DFT results

When CrFeIr<sub>2</sub> in Pmm2 (superlattice, 1/1 stacking) is calculated with SevenNet-0 (machine-learned potential), the shear modulus (VRH average) is 63.82 GPa, the isotropic Young's modulus in the Voigt–Reuss–Hill (VRH) scheme is 179.0 GPa, the maximum zone-centre vibrational frequency of the computational cell is 231.4 cm⁻¹, the isotropic Poisson ratio (VRH) is 0.402, the isotropic aggregate V<sub>P</sub> is 4.989 km/s and the polycrystalline shear wave velocity is 2.017 km/s. We ran MACE-MPA-0 (machine-learned potential) on Ir<sub>4</sub>LiMgSn<sub>4</sub> in P2<sub>1</sub>/m (superlattice, 2/2 stacking) and found that its shear modulus (VRH average) is 43.08 GPa, its isotropic Young's modulus in the Voigt–Reuss–Hill (VRH) scheme is 115.3 GPa, its isotropic Poisson ratio (VRH) is 0.339, its isotropic aggregate V<sub>P</sub> is 3.954 km/s, its polycrystalline shear wave velocity is 1.954 km/s and its Debye temperature from elastic constants is 245.8 K. When Ag<sub>2</sub>LiPSbYb in P-3m1 (superlattice, 2/2 stacking) is calculated with PET-OMat-S (machine-learned potential), the shear modulus (VRH average) is 25.24 GPa, the isotropic Young's modulus in the Voigt–Reuss–Hill (VRH) scheme is 67.77 GPa, the c<sub>11</sub> is 131.2 GPa, the c<sub>12</sub> is 53.94 GPa, the c<sub>13</sub> is 44.50 GPa and the c<sub>33</sub> is 103.5 GPa. We ran PBEsol on Ca<sub>2</sub>CdP<sub>2</sub>Zn in P2/m (superlattice, 2/2 stacking) and found that its shear modulus (VRH average) is 29.66 GPa, its isotropic Young's modulus in the Voigt–Reuss–Hill (VRH) scheme is 76.31 GPa, its median optical excitation energy is 3.215 eV, its isotropic Poisson ratio (VRH) is 0.286, its isotropic aggregate V<sub>P</sub> is 4.969 km/s and its polycrystalline shear wave velocity is 2.718 km/s. We ran PET-OMAD-S (machine-learned potential) on MgGa<sub>2</sub>Se<sub>4</sub> (magnesium gallium selenide) in P-42m and found that its shear modulus (VRH average) is 19.67 GPa, its isotropic Young's modulus in the Voigt–Reuss–Hill (VRH) scheme is 50.65 GPa, its c<sub>11</sub> is 61.05 GPa, its c<sub>12</sub> is 42.86 GPa, its c<sub>13</sub> is 26.23 GPa and its c<sub>33</sub> is 51.65 GPa. We ran PET-MAD-S 1.6 (machine-learned potential) on Ba2Au2GaSn in P21/c (2 + 2 superlattice) and found that its shear modulus (VRH average) is 17.87 GPa, its isotropic Young's modulus in the Voigt–Reuss–Hill (VRH) scheme is 46.32 GPa, its isotropic Poisson ratio (VRH) is 0.296, its isotropic aggregate V<sub>P</sub> is 2.676 km/s, its polycrystalline shear wave velocity is 1.442 km/s and its Debye temperature from elastic constants is 158.6 K. We ran MACE-MPA-0 (machine-learned potential) on CrCo2Ru in I-4m2 and found that its shear modulus (VRH average) is 122.5 GPa, its isotropic Young's modulus in the Voigt–Reuss–Hill (VRH) scheme is 310.8 GPa, its c<sub>11</sub> is 334.9 GPa, its c<sub>12</sub> is 178.9 GPa, its c<sub>13</sub> is 157.6 GPa and its c<sub>33</sub> is 354.2 GPa. When GaHfInTi in P4mm is calculated with PET-OMat-S (machine-learned potential), the shear modulus (VRH average) is 50.97 GPa, the isotropic Young's modulus in the Voigt–Reuss–Hill (VRH) scheme is 130.8 GPa, the c<sub>11</sub> is 174.4 GPa, the c<sub>12</sub> is 69.02 GPa, the c<sub>13</sub> is 63.24 GPa and the c<sub>33</sub> is 164.2 GPa. When Cr2TiTe2Se2 in P21/m (2 + 2 superlattice) is calculated with PET-OMat-S (machine-learned potential), the shear modulus (VRH average) is 29.96 GPa, the isotropic Young's modulus in the Voigt–Reuss–Hill (VRH) scheme is 74.33 GPa, the isotropic Poisson ratio (VRH) is 0.240, the isotropic aggregate V<sub>P</sub> is 3.830 km/s, the polycrystalline shear wave velocity is 2.239 km/s and the Debye temperature from elastic constants is 262.1 K. We ran SevenNet-0 (machine-learned potential) on NbMoIr2Co4 in Pm (1 + 1 superlattice) and found that its shear modulus (VRH average) is 46.63 GPa, its isotropic Young's modulus in the Voigt–Reuss–Hill (VRH) scheme is 130.2 GPa, its maximum zone-centre vibrational frequency of the computational cell is 213.5 cm⁻¹, its isotropic Poisson ratio (VRH) is 0.396, its isotropic aggregate V<sub>P</sub> is 4.585 km/s and its polycrystalline shear wave velocity is 1.903 km/s. We ran PET-OMAD-S (machine-learned potential) on Cu<sub>2</sub>GeP<sub>2</sub>SiZr<sub>2</sub> in P2<sub>1</sub>/m (superlattice, 2/2 stacking) and found that its shear modulus (VRH average) is 83.92 GPa, its isotropic Young's modulus in the Voigt–Reuss–Hill (VRH) scheme is 208.4 GPa, its isotropic Poisson ratio (VRH) is 0.241, its isotropic aggregate V<sub>P</sub> is 6.146 km/s, its polycrystalline shear wave velocity is 3.588 km/s and its Debye temperature from elastic constants is 480.0 K. We ran MACE-MPA-0 (machine-learned potential) on Sr3CaCuAgSb2 in Pmm2 (1 + 1 superlattice) and found that its shear modulus (VRH average) is 16.56 GPa, its isotropic Young's modulus in the Voigt–Reuss–Hill (VRH) scheme is 42.27 GPa, its maximum zone-centre vibrational frequency of the computational cell is 146.4 cm⁻¹, its isotropic Poisson ratio (VRH) is 0.276, its isotropic aggregate V<sub>P</sub> is 3.285 km/s and its polycrystalline shear wave velocity is 1.828 km/s. We ran MACE-MPA-0 (machine-learned potential) on AsIn<sub>3</sub>P<sub>2</sub> in I-4m2 and found that its shear modulus (VRH average) is 26.14 GPa, its isotropic Young's modulus in the Voigt–Reuss–Hill (VRH) scheme is 69.01 GPa, its c<sub>11</sub> is 105.0 GPa, its c<sub>12</sub> is 33.55 GPa, its c<sub>13</sub> is 52.76 GPa and its c<sub>33</sub> is 86.84 GPa. When AlMgPt in P6<sub>3</sub>/mmc is calculated with PET-OMat-S (machine-learned potential), the shear modulus (VRH average) is 44.79 GPa, the isotropic Young's modulus in the Voigt–Reuss–Hill (VRH) scheme is 117.8 GPa, the c<sub>11</sub> is 219.2 GPa, the c<sub>12</sub> is 96.57 GPa, the c<sub>13</sub> is 66.27 GPa and the c<sub>33</sub> is 119.4 GPa. When AuCuPtTi in I-4m2 is calculated with EAM (force field) (remark: doubtful: it relaxed to a cell whose proportions differ from the given one's by over 8%), the shear modulus (VRH average) is 34.74 GPa, the isotropic Young's modulus in the Voigt–Reuss–Hill (VRH) scheme is 97.32 GPa, the c<sub>11</sub> is 192.9 GPa, the c<sub>12</sub> is 132.0 GPa, the c<sub>13</sub> is 161.4 GPa and the c<sub>33</sub> is 185.6 GPa. We ran MACE-MPA-0 (machine-learned potential) on NaCaCl3 in R3c and found that its shear modulus (VRH average) is 10.73 GPa, its isotropic Young's modulus in the Voigt–Reuss–Hill (VRH) scheme is 27.93 GPa, its c<sub>11</sub> is 36.04 GPa, its c<sub>12</sub> is 16.10 GPa, its c<sub>13</sub> is 17.48 GPa and its c<sub>33</sub> is 37.29 GPa.